Simulation summary

H in an interstitial position next to P at the Si position in β-silicon nitride (charge -1, spin 1/2, about C1 symmetry, nucleus: N with 3 Si at 1.72 to 1.74 Å, 3.0 Å from the atom with the most spin) was studied in HSE06 (remark: this charge is never the stable one), where its principal ¹⁴N hyperfine value (smallest in size) equals 2.69 MHz, its principal ¹⁴N hyperfine value (middle in size) equals 2.77 MHz, its principal ¹⁴N hyperfine value (largest in size) equals 8.45 MHz and its core-polarization part of the isotropic ¹⁴N hyperfine coupling equals -1.72 MHz. the dissociation of adsorbed CH3O into adsorbed CH3 and O on Rh(211) was studied in harmonic transition-state theory on RPBE//rev-vdW-DF2, where its log10 of the forward rate constant in s⁻¹ (200 °C) equals -2.2, its log10 of the forward rate constant in s⁻¹ (300 °C) equals 0.5, its log10 of the forward rate constant in s⁻¹ (400 °C) equals 2.4 and its log10 of the backward rate constant in s⁻¹ (300 °C, per site at unit coverages) equals -2.6. Within ωB97M-V//ωB97X-D3(BJ), the gas-phase dissociation CCl3I⁺ (in loosely held pieces) → CCl2I + Cl⁺ (remark: not checked against measurements) is found to have a dissociation energy at 0 K of 6.60 eV. Mo(321) with adsorbed CH4 was studied in detailed balance with unit sticking on optB88-vdW//rev-vdW-DF2 (remark: the same calculation in rev-vdW-DF2 missed its lab check on binding energies), where its log10 of the desorption rate constant in s⁻¹ (200 °C) equals 11.6, its log10 of the desorption rate constant in s⁻¹ (300 °C) equals 11.9 and its log10 of the desorption rate constant in s⁻¹ (400 °C) equals 12.1. S in place of one Ni atom 4.0 Å below the Ni/Si-terminated NiSi(111) surface (axes b < a < c) was studied in RPBE on rescaled rev-vdW-DF2 geometries (remark: the same calculation in rev-vdW-DF2 missed its lab check on pure metals), where its substitution energy (S taken from gaseous H2S minus H2, Ni returned to ferromagnetic solid Ni) equals 3.36 eV. Within HSE06, Mg at the Si position in 4H-silicon carbide (quasi-cubic Si site, spin moment 1 μB in charge state -1 and 0 μB in charge state -2) (remark: such values missed their lab check) is found to have an emission width at 0 K (electron capture at charge -1) of 0.43 eV and an emission width at 0 K (hole capture at charge -2) of 0.34 eV. a single Zn impurity atom in H-free SiOC glass with 9% C (charge +1, Fermi level at the gap centre, ⟨lowest-energy site⟩ averaged over the simulation cells) was studied in r²SCAN+rVV10 on r²SCAN geometries (remark: not checked against measurements; the glass is a bond-switching model), where its solution energy (against bulk Zn) equals 2.00 eV and its solution energy (against a free Zn atom) equals 0.31 eV. Within r²SCAN+rVV10, the etch step CH2F2(g) → CH2 (on 1 N) + 2 F (each on 1 Al) (CH2F2 breaking its C-F bond) on AlN(10-10) (clean surface) (cell area 0.93 nm²) is found to have a change in the cell's outward dipole (with the products adsorbed, from the surface before the step) of -0.33 e Å.